Within r2SCAN, ZrAsP [Pnma] is found to have an energy of formation of -1.02 eV per atom.